- PH3 on hydroxylated monoclinic ZrO2(001) with 7.5 bridging OH per nm², molecular adsorption, coverage 0.93 nm⁻²: r2SCAN+rVV10 in VASP (remark: not checked against measurements) E_slab+ads − E_slab − E_ads,free -0.53 eV
- ferroelectric orthorhombic hafnia, pair made of Si incorporated on the Hf sublattice and Ti incorporated on the Hf sublattice (Si_Hf–Ti_Hf), charge -3, spin 3/2, about C1 symmetry, nucleus: O with 1 Si at 1.68 Å and 2 Hf at 2.17 to 2.22 Å, 3.65 Å from the atom with the most spin: DD-PBE0 on HSE06 geometries (remark: a state with opposed spins is lower; the ground state is unsure; the electron may be partly the host's own) a_iso(¹⁷O) -23.1 MHz, anisotropic ¹⁷O hyperfine coupling constant b (A∥ = a + 2b) -3.41 MHz, integrated spin magnetization in the atom's Voronoi volume 0.067 electrons
- adsorbate-free α-quartz SiO2(0001) terminated by siloxane bridges, etch step (*O)3SiF + HCl(g) → (*O)2SiClF + *OH (HCl breaking the Si-O back bond; once the site has reacted with 1 HF), cell area 1.44 nm²: rev-vdW-DF2//r2SCAN+rVV10 (remark: r2SCAN+rVV10 missed its lab check on barriers) activation energy from the adsorbed state 1.28 eV, saddle-point energy relative to the separated-reactant asymptote 1.06 eV, ΔE‡_rev 0.32 eV, overall barrier height (largest energy of any state relative to any preceding state) 1.28 eV
- α-aluminum oxide (No. 167), pair made of Mg incorporated on the Al sublattice and Zn incorporated on the Al sublattice (Mg_Al–Zn_Al), energetically preferred configuration in each charge state: hybrid DFT (HSE06) (remark: the supercell may bias an open shell's anisotropy; not checked against measurements) lowest principal elastic dipole moment at charge +1 and EF = Ev (positive sign: defect expands the lattice) 13.4 eV, intermediate principal double-force moment of the defect (elastic dipole, positive = expansive), charge +1, Fermi level at the top of the valence band 15.2 eV, largest principal elastic dipole component, q = +1, Fermi level referenced to and set at the VBM (positive sign for lattice dilation) 21.0 eV
- splitting of CH3OH* into CH3* and OH* on the (111) face of rhodium with preadsorbed fluorine at 11.9 × 10¹⁴ cm⁻², supercell area of 1.01 nm²: RPBE//rev-vdW-DF2 activation energy from the adsorbed reactant 3.18 eV, reverse reaction barrier with respect to separately adsorbed products 1.70 eV, Ea,app (from the gas-phase reactant) 2.73 eV, coverage-induced shift of the transition-state energy from its clean-surface value, both relative to the gas phase 0.76 eV
- gas-phase protolysis Ti(N(CH3)2)2Cl2 + HCl → Ti(N(CH3)2)Cl3 + HN(CH3)2: transition-state theory with Eckart tunneling on PBE0-D3(BJ)//ωB97X-D3(BJ) (remark: the same calculation in ωB97M-V missed its lab check on rates; overstated, as the saddle lies below the reactants) log10(k∞/cm³ molecule⁻¹ s⁻¹) at 100 °C -10.8, log10(k∞/cm³ molecule⁻¹ s⁻¹) at 200 °C -11.3, log10(k∞/cm³ molecule⁻¹ s⁻¹) at 300 °C -11.7, log10(k∞/cm³ molecule⁻¹ s⁻¹) at 400 °C -11.9
- transition state of the gas-phase abstraction Ta((CH3)3CN)(N(CH3)2)3 + CH3 → Ta((CH3)3CN)(CH3NCH2)(N(CH3)2)2 + CH4, via the spin-doublet route: ωB97X-D3(BJ) imaginary-mode wavenumber (magnitude) 1498 cm^-1, Hirshfeld partial charge summed over the first reactant's atoms 0.05 e, fragment spin population of reactant 1 0.45
- Ru(0001) with 0.25 ML of O in hcp hollows, (2×2), band of the antisymmetric deformation of CH3 bonded to In (mixed with the antisymmetric deformation of CH3 bonded to Ru; 4 modes per cell) at the reacting site after the step InMe3 → InMe2* + Me*, 1.0 nm² surface cell: r2SCAN+rVV10 (remark: such values missed their lab check in r2SCAN+rVV10; the product may have lower forms) harmonic vibrational frequency (intensity-weighted average) 1431 cm^-1, vibrational wavenumber in the harmonic approximation with hydrogen exchanged for deuterium 1037 cm^-1